Simulation summary

the reaction CCCC* → 2 C2* on Al-terminated θ-CuAl2(001) was studied in r2SCAN+rVV10//rev-vdW-DF2 (remark: not checked against measurements), where its reaction energy (each species adsorbed separately) equals 0.17 eV.
Within HSE06//r2SCAN+rVV10, the reaction 1/2 Cl2(g) → Cl(surface) on clean GaAs(110) surface after uptake of 1.5 Cl atoms/nm² (in-plane supercell area: 1.35 nm2) (remark: r2SCAN+rVV10 missed its lab check on metals) is found to have a mean reaction energy (from zero up to this coverage) of -1.47 eV.